crystal; space group; system; method; remark; result
BiLa6Se5(010); C2/m; 19.5 Å film; DFT (LDA); -; workfunction 2.68 eV
Ti4Co5Ag; P4/mmm; -; DFT-PBEsol; -; "C33 273.8 GPa; C44 65.92 GPa; Poisson's ratio from the Hill-averaged bulk and shear moduli 0.361; longitudinal wave velocity of the polycrystalline aggregate 5.809 km s⁻¹; transverse acoustic velocity vT in polycrystalline form 2.707 km s⁻¹; Debye temperature from elastic constants 388.4 K"
Zn2HgSSe2(010); Cm; 4.0 Å film; WC; -; E_vac − E_CBM 3.41 eV
Ni3Pt4; R3; neutral antisite Pt on the Ni sublattice, 28-atom cell; DFT-PBEsol; -; "N(E) within ~0.4 eV of EF 1.480 states/eV per atom; spin polarisation in the vicinity of the Fermi level -33.03 %; total magnetic moment per cell 12.27 Bohr magnetons; maximum site-projected spin moment 0.744 Bohr magnetons"
lithium hexafluorohafnate (Li2HfF6); P-31m; neutral H at an interstitial site, 27-atom cell; DFT-HSE06; doubtful: the cell, or its vacuum, may be too small for this result; largest displacement of a host atom 0.413 angstrom
TiZrHf3N5; R3m; S at the N position (site 2 of 5), 1 in 20; r2SCAN+rVV10+SOC; -; N(E) within ~0.4 eV of EF 0.328 states/eV per atom
LiPb5Cd2Te8; P1; close pair; DFT-HSE06; -; theoretical largest spacing between adjacent energy levels near the Fermi level 0.347 eV
Zn3Hg2S5(010); Imm2; 9.9 Å film; DFT (LDA); doubtful: it includes the strain energy of another functional's geometry; γ_surf 0.42 J m-2
La2PTe(11-20); R3m; 17.0 Å film; DFT-PBEsol; -; γ_surf 1.01 J m-2
AuBa(100); Pnma; 12.4 Å film; MACE-MPA-0 (machine-learned potential); -; γ_surf 0.39 J m-2
Mo5V3N8; P-3m1; neutral vacancy on the Mo sublattice (site 2 of 3), 32-atom cell; DFT-PBEsol; -; N(E) within ~0.4 eV of EF 0.447 states/eV per atom
Cu2Ni5Ti; I4/mmm; -; MACE-MPA-0 (machine-learned potential); -; lowest optical-branch frequency at the BZ center (negative for an imaginary mode) 132.7 cm⁻¹
diiron silicide (Fe2Si); P-3m1; Al at the Fe position (next to 3 Fe and 5 Si), 1 in 24; DFT-PBEsol; -; "N(E) within ~0.4 eV of EF 0.642 states/eV per atom; spin polarisation in the vicinity of the Fermi level 20.17 %; total magnetic moment per cell 24.9 Bohr magnetons; maximum site-projected spin moment 2.602 Bohr magnetons"
Pt3Pd7; P-1; -; DFT-HSE06; -; N(E) within ~0.4 eV of EF 1.213 states/eV per atom
RuNi2CaO6; R3; neutral He at an interstitial site, 40-atom cell; r2SCAN+rVV10; -; "N(E) within ~0.4 eV of EF 0.244 states/eV per atom; spin polarisation in the vicinity of the Fermi level 10.63 %; total magnetic moment per cell 23.96 Bohr magnetons; maximum site-projected spin moment 1.725 Bohr magnetons"
MnRhSb; F-43m; Si substituting for Sb, 1 in 8; DFT-PBEsol; -; "N(E) within ~0.4 eV of EF 0.634 states/eV per atom; spin polarisation in the vicinity of the Fermi level 17.25 %; total magnetic moment per cell 24.85 Bohr magnetons; maximum site-projected spin moment 3.728 Bohr magnetons"
Pd3RuSc4; P4/mmm; Ni at the Ru position, 1 in 4; DFT-HSE06; -; N(E) within ~0.4 eV of EF 0.448 states/eV per atom
GaIr6Ru; P4/mmm; Zn at the Ga position, 1 in 4; HSE12s; -; N(E) within ~0.4 eV of EF 0.467 states/eV per atom
TaPt3Ni; C2/c; (001) surface, 8.9 Å film; SOGGA; -; N(E) within ~0.2 eV of EF 1.051 states/eV per atom
La2Ir4ZnGe3; P-4m2; neutral H interstitial, 30-atom cell, from the pure elements; r2SCAN+SOC; doubtful: it includes the strain energy of another functional's geometry; formation enthalpy 0.10 eV
Al2TbSi2; P-3m1; -; DFT-HSE06; -; theoretical bandgap energy 0.00 eV
Ba2Mg6Ge3; P31m; -; MS-PBEl; -; N(E) within ~0.4 eV of EF 0.364 states/eV per atom
AlTi3C; R-3m; Sn at the Al position, 1 in 7; DFT-PBEsol; -; ΔE_sub -0.26 eV
Ni2Mo(001); I4/mmm; 5.4 Å film; MACE-MPA-0 (machine-learned potential); -; γ_surf 2.34 J m-2